Computed values

Within harmonic transition-state theory on rev-vdW-DF2, the surface reaction RuOF<sub>4</sub>(ads) + BH<sub>2</sub>(ads) → RuOF<sub>3</sub>(ads) + BH<sub>2</sub>F(ads) on Ru(0001) (remark: this method missed its lab check on barriers) is found to have a log10 k<sub>fwd</sub> (s⁻¹ per site, unit coverages) at 200 °C of 6.8, a log10 k<sub>fwd</sub> (s⁻¹ per site, unit coverages) at 300 °C of 8.0 and a log10 k<sub>fwd</sub> (s⁻¹ per site, unit coverages) at 400 °C of 8.8.
Within ωB97X-D3(BJ), gaseous WI⁺ (quintet, cation of: tungsten monoiodide) is found to have an internuclear separation R(W–I) of 2.469 angstrom.